DFT results

gaseous CoOF2, name: difluorooxocobalt | ωB97X-D3(BJ) | zero-point energy: 0.190 eV
BaTiO3 perovskite (1 Ba_Ti + 1 O vacancy per 8 f.u.), lowest arrangement found, stress-free, space group Cm | PBEsol (remark: not checked against measurements) | lowest zone-center optical phonon (39-atom cell, no LO-TO splitting): 32 cm-1 | highest zone-center optical phonon (39-atom cell, no LO-TO splitting): 882 cm-1
O-site Cl dopant in amorphous InGaZnO (In/Ga/Zn = 4/2/3), mean over sites | r2SCAN (remark: a learned potential made the glass; not checked against measurements) | reaction energy of filling the O vacancy (negative if favourable) (from ½Cl2, charge 0 when empty and +1 when filled, Fermi level at the conduction band minimum): -2.00 eV | reaction energy of filling the O vacancy (negative if favourable) (from ½Cl2, charge +2 when empty and +1 when filled, Fermi level at the conduction band minimum): -1.37 eV
Cs single atom + V_S(top) in free-standing 1H-TaS2 monolayer, where it lands from below | rev-vdW-DF2 | Bader charge of Cs: 0.89 e | Hirshfeld moment of Cs: 0.00 μB | net spin moment: 0 μB | shortest Cs-S distance: 3.30 Å
β-Ga2O3 (C2/m) with Sn on 4.17% of the Ga sites (1.6×10²¹ cm⁻³), periodic array of neutral dopants, site beside 6 O, at the undoped r2SCAN lattice, site symmetry m, no spin-orbit coupling | HSE06 on r2SCAN geometries (remark: not checked against measurements) | Fermi level above the conduction band edge (undoped host with as many electrons in jellium): 1.434 eV
bare Ru(0001), Xe atom (bonded to Ru of the surface) of reacted XeF2 (split into Xe (on Ru) and 2 × F (on Ru)), coverage 0.99 per nm² | r2SCAN ΔSCF on r2SCAN+rVV10 geometries (remark: its lab check passed, but had no case like this; other products may be lower) | core-level Xe 3d5/2 binding energy (from the Fermi level, calibrated to one measured line): 670.13 eV
gaseous AlH2(iPr), name: dihydrido(isopropyl)aluminium | ωB97M-V//ωB97X-D3(BJ) | Al 3p share of the extra electron's orbital in the relaxed anion: 74 % | Al 3s share of the extra electron's orbital in the relaxed anion: 11 % | H 1s share of the extra electron's orbital in the relaxed anion: 6 % | share of the extra electron's orbital in the relaxed anion that lies outside the free atoms' occupied shells: 5 % | root-mean-square radius of the extra electron's orbital in the relaxed anion: 2.3 Å
hexagonal palladium silicide [No. 189], freestanding 0.65-nm-thick (11-20)-oriented thin film, 10 atomic layers, unlike faces with the top one Pd-terminated and cut 0.44 Å above the next Pd layer, 300 K, current along [0001], by projection on atomic spheres | r2SCAN | share of the ballistic conductance (layer 7 from the top, Pd): 12.4 % | share of the ballistic conductance (layer 8 from the top, Pd): 9.0 % | share of the ballistic conductance (layer 9 from the top, Si): 8.2 % | share of the ballistic conductance (layer 10 from the top, Pd): 12.1 %
gas-phase dissociative ionization e⁻ + In(MeCp)Me → InMe + MeCp⁺ + 2 e⁻ | r2SCAN-D4//ωB97X-D3(BJ) (remark: not checked against measurements; a ground state's spin is unsure) | thermochemical threshold energy at 0 K: 9.03 eV
yttrium-doped zinc blende Ga0.75Sc0.25N, 4.17 at.% on the cation sublattice, stress-free, one quasi-random Ga34Sc12Y2N48 cell | r2SCAN (remark: not checked against measurements) | lattice constant a: 4.625 Å
low-density amorphous InGaZnO4 (5.53 g/cm³), In atom (neighbours O at 2.08, 2.15, 2.25 and 2.30 Å; nearest metal Zn at 2.91 Å; 3.59 Å from the defect) with the most spin in its sphere at an O vacancy holding one H (charge 0; as H on metal; the missing O was bonded to 2 In and 1 Ga; nearest metals Ga at 1.7 Å, In at 2.6 Å, Ga at 2.9 Å, Zn at 3.2 Å and Ga at 3.5 Å) | r2SCAN (remark: not checked against measurements; a learned potential made the glass; it may ionize in a larger cell; this method's Ga and In couplings were 30 to 70% too small in two measured radicals; the isotropic part lacks core polarization; this form is never the stable one in HSE06) | isotropic ¹¹⁵In hyperfine coupling: 4630 MHz | principal ¹¹⁵In hyperfine value (smallest in size): 4581 MHz | principal ¹¹⁵In hyperfine value (middle in size): 4584 MHz | principal ¹¹⁵In hyperfine value (largest in size): 4725 MHz
wurtzite GaN containing 50 at.% lutetium relative to total cations, stress-free, one quasi-random Ga24Lu24N48 cell | r2SCAN (remark: not checked against measurements) | lattice constant a: 3.476 Å | lattice constant c: 5.247 Å
the reaction CH2CHCCH2* + O* → CH2CHCCH* + OH* on Ir(211) | harmonic transition-state theory on RPBE//rev-vdW-DF2 (remark: a much lower path may exist) | log10 of the forward rate constant in s⁻¹ (200 °C, per site at unit coverages): -8.4 | log10 of the forward rate constant in s⁻¹ (300 °C, per site at unit coverages): -4.7 | log10 of the forward rate constant in s⁻¹ (400 °C, per site at unit coverages): -2.1 | log10 of the backward rate constant in s⁻¹ (300 °C, per site at unit coverages): -4.3
4H-silicon carbide, F–F complex (F_i–F_C), in its lowest form at each charge | DD-r2SCAN (remark: not checked against measurements) | transition level above valence band (+2/+1): 2.39 eV | pressure coefficient of the transition level's height above the valence band (+2/+1): 5 meV/GPa | pressure coefficient of the transition level's depth below the conduction band (+2/+1): -2 meV/GPa
m-hafnium oxide, N–N complex (N_O–N_O), charge -1, spin 1/2, on the O site with 4 Hf at a mean 2.20 Å and the O site with 4 Hf at a mean 2.20 Å, about Ci symmetry, nucleus: Hf with 6 O at 2.06 to 2.27 Å and 1 N at 2.23 Å, 2.23 Å from the atom with the most spin, mean of 2 alike | PBEsol on HSE06 geometries (remark: this charge is never the stable one) | net spin on the atom (in its Voronoi cell): 0.012 electrons
W(110) with adsorbed CH2CHOH | r2SCAN+rVV10//rev-vdW-DF2 (remark: the same calculation in rev-vdW-DF2 missed its lab check on binding energies) | harmonic free energy of adsorption at 10 Pa (200 °C): -1.02 eV | harmonic free energy of adsorption at 10 Pa (300 °C): -0.74 eV | harmonic free energy of adsorption at 10 Pa (400 °C): -0.46 eV
subsurface interstitial H under the ferromagnetic Co(0001) surface, 2.1 H atoms/nm², most stable site 2.15 to 4.3 Å deep | rev-vdW-DF2 (remark: this method missed its lab check on pure metals) | absorption energy (H taken from gaseous ½ H2, negative if exothermic): 0.11 eV | energy relative to H on the surface: 0.67 eV
single Pb adatom on freestanding graphene with a six-atom vacancy where one complete ring is removed, where it lands | r2SCAN+rVV10 (remark: this method missed its lab check) | distance from the sheet's mid-plane: 0.42 Å
amorphous SiO2 with 4.1×10¹⁴ OH/cm², reaction O-H* + SiPh(OMe)3 → O-SiPh(OMe)2* + MeOH (first ligand exchange), 1.45 nm² cell | transition-state theory on ωB97M-V//r2SCAN+rVV10 (remark: r2SCAN+rVV10 missed its lab check on barriers; one patch of a glass that a learned potential made) | log10 of the rate constant of crossing the barrier in s⁻¹ (from the adsorbed state, 100 °C): -4.9 | log10 of the rate constant of crossing the barrier in s⁻¹ (from the adsorbed state, 200 °C): -1.2 | log10 of the rate constant of crossing the barrier in s⁻¹ (from the adsorbed state, 300 °C): 1.2 | log10 of the rate constant of crossing the barrier in s⁻¹ (from the adsorbed state, 400 °C): 2.8
Mo(321) with adsorbed CCHCHC | RPBE//rev-vdW-DF2 (remark: the same calculation in rev-vdW-DF2 missed its lab check) | formation energy (against CH4(g) and H2(g)): 4.35 eV
gas-phase reaction Al(CH3)3 + SiH(NH2)3 → AlH(CH3)2 + Si(CH3)(NH2)3, second reactant: a molecular model of a hydride on nitride; surface modeled: silicon nitride | transition-state theory with Eckart tunneling on r2SCAN-D4//ωB97X-D3(BJ) (remark: not checked against measurements; the pair has a much lower bound form, so the molecule may stay on the site instead; another of the model's groups binds in the highest saddle, which may lie too low) | log10 of the rate constant in cm³ molecule⁻¹ s⁻¹ (100 °C, high-pressure limit): -21.3 | log10 of the rate constant in cm³ molecule⁻¹ s⁻¹ (200 °C, high-pressure limit): -20.3 | log10 of the rate constant in cm³ molecule⁻¹ s⁻¹ (300 °C, high-pressure limit): -19.5 | log10 of the rate constant in cm³ molecule⁻¹ s⁻¹ (400 °C, high-pressure limit): -19.0
gas-phase dissociative ionization e⁻ + ScCl2(OMe) → ScCl(OMe) + Cl⁺ + 2 e⁻ | B2GP-PLYP-D3(BJ)//ωB97X-D3(BJ) (remark: not checked against measurements) | thermochemical threshold energy at 0 K: 18.15 eV
SiH2Cl adsorbed on Si-terminated C54-TiSi2(111) precovered with 3.7 N(CH3)2 per nm², 1.36 nm² cell | rev-vdW-DF2 (remark: this method missed its lab check on clean surfaces; the layer rearranges into a higher form than its reference, and a lower one may exist) | formation energy (against SiH4(g), HCl(g) and H2(g)): -0.81 eV | change in adsorption energy from the clean surface (positive if weaker): 0.54 eV
GeI2⁺ formation from gas-phase GeBrI2 (e⁻ + GeBrI2 → GeI2⁺ + Br + 2e⁻) | B2GP-PLYP-D3(BJ)//ωB97X-D3(BJ) (remark: not checked against measurements) | thermochemical threshold energy at 0 K: 10.54 eV
clean copper (111) versus OH-terminated amorphous SiO2 (4.1 OH/nm²), initial uptake of MoCl5 after the inhibitor acetylacetone (enol) (100 Pa; a full layer wherever it stays), precursor at 10 Pa | transition-state theory on rev-vdW-DF2//r2SCAN+rVV10 (no better than guessing on published processes) (remark: this method missed its lab check on sticking probabilities; first steps on ideal surfaces, not a film's selectivity; one patch of a glass that a learned potential made; the slab has a lower form; this approach missed its lab check on selectivity; uptake on Cu(111) may be too high; uptake on SiO2 may be too low) | log10 of the uptake rate on Cu(111) over that on SiO2 (250 °C): 2.0 | log10 of the uptake rate on Cu(111) over that on SiO2 (400 °C): 2.5 | log10 of the uptake rate on Cu(111) over that on SiO2 (550 °C): 1.9
gaseous Ge(NMe2)2(OH)2 | PBE0-D3(BJ) | dipole moment: 0.14 D | HOMO energy: -6.28 eV | calculated HOMO-LUMO gap: 5.82 eV | zero-point energy: 505.3 kJ/mol | standard entropy at 298 K: 483 J/(mol K) | harmonic wavenumber of the strongest infrared band: 2977 cm-1
clean Ru(0001) vs. methylated amorphous SiO2 as a proxy for SiOCH, with Si-CH3 and OH densities of 2.8 and 1.4 nm⁻², initial uptake of bis(2,4-dimethylpentadienyl)ruthenium after the inhibitor (dimethylamino)trimethylsilane (100 Pa; a full layer wherever it stays), precursor at 10 Pa | transition-state theory on r2SCAN+rVV10 (no better than guessing on published processes) (remark: this method missed its lab check on sticking probabilities; first steps on ideal surfaces, not a film's selectivity; one patch of a glass that a learned potential made; the slab may have a lower form; this approach missed its lab check on selectivity; uptake on Ru(0001) may be too high) | log10 of the uptake rate on Ru(0001) over that on SiOCH (150 °C): 6.8 | log10 of the uptake rate on Ru(0001) over that on SiOCH (250 °C): 5.2 | log10 of the uptake rate on Ru(0001) over that on SiOCH (350 °C): 4.1
the reaction Al(N(CH3)2)3* → Al(N(CH3)2)2* + N(CH3)2* on Al/Co-terminated CoAl(110) | r2SCAN+rVV10//rev-vdW-DF2 (remark: the same calculation in rev-vdW-DF2 missed its lab check; the program warned about an electronic state; the barrier may be far too high, as the path may not begin at the reactant's lowest pose; the slab's lower magnetic state isn't used) | activation barrier from the adsorbed reactant: 0.21 eV | energy of the transition state relative to the gas-phase reactant: -2.44 eV
cubic Cu3Pd [No. 221], (111) superlattice intrinsic stacking fault, with a shift of 1/3[-1-12] | RPBE on r2SCAN geometries (remark: the same calculation in r2SCAN missed its lab check) | fault energy: -20.7 mJ/m²
gas-phase dissociative electron attachment e⁻ + GaMe2(CH2tBu) → GaMe(CH2tBu) + CH3⁻ | ωB97M-V//ωB97X-D3(BJ) (remark: not checked against measurements) | thermochemical threshold energy at 0 K: 3.17 eV
displacement of 3 H2O from aqueous [Fe(C2H9N2)(OH)(H2O)4]³⁺ by one C2H8N2 to form [Fe(C2H8N2)2(H2O)2]³⁺, ligand, in any protonation state: ethylenediamine | ωB97M-V/SMD//B3LYP-D4 with 12 explicit outer waters (remark: this method missed its lab check; the method's mean absolute error on like measurements is 1.8 log units; a structure keeps a stray imaginary mode) | log10 of the binding constant at 25 °C: 9.9 | standard Gibbs energy of reaction at 25 °C: -56.3 kJ/mol
cubic indium oxide, vacancy–F complex (V_O–F_O), charge +1, atom: O with 4 In at 2.13 to 2.27 Å, 2.7 Å from the defect | HSE06 ΔSCF on r2SCAN geometries (remark: such values missed their lab check) | core-level O 1s binding-energy shift (relative to the perfect crystal): 0.39 eV